Computed values

[HISS] cubic NbW2Mo (Fm-3m): DOS within ~0.4 eV of E_F = 0.325 states/eV per atom, VRH shear modulus G = 121.0 GPa, aggregate Young's modulus Y (VRH) = 319.4 GPa, elastic stiffness c11 = 517.4 GPa, elastic stiffness c12 = 184.9 GPa, elastic stiffness c44 = 97.59 GPa
[PBEsol+U] cubic ErNi4Cd (F-43m): DOS within ~0.4 eV of E_F = 1.455 states/eV per atom, spin polarization around the Fermi energy = -46.74 %, highest spin magnetic moment among all atomic sites = 2.717 Bohr magnetons
[LDA] FeSbTe (Pnma) (remark: not the ground state): DOS within ~0.4 eV of E_F = 1.173 states/eV per atom, spin polarization around the Fermi energy = -42.02 %, highest spin magnetic moment among all atomic sites = 1.848 Bohr magnetons
[TM] tetragonal CuAl3 (I4/mmm), Hg_Al defect (site 1 of 2), 1/24 substitution: DOS within ~0.4 eV of E_F = 0.369 states/eV per atom
[HSEsol] tetragonal Mo5Sb4 (I4/m), Pb_Sb defect, 1/12 substitution: DOS within ~0.4 eV of E_F = 0.429 states/eV per atom
[MS-PBEl] monoclinic Ti3VGeSi7 (P2), neutral v_Ti defect (next to 10 Si), calculated in a cell of 36 atoms: DOS within ~0.4 eV of E_F = 0.398 states/eV per atom
[r2SCAN+rVV10] Ni4Pd (Immm): DOS within ~0.4 eV of E_F = 1.177 states/eV per atom, spin polarization around the Fermi energy = -75.40 %, highest spin magnetic moment among all atomic sites = 0.858 Bohr magnetons
[HSE] Sc5ZrP6 (C2/m), neutral P vacancy (site 2 of 2), 36-atom cell: DOS within ~0.4 eV of E_F = 0.212 states/eV per atom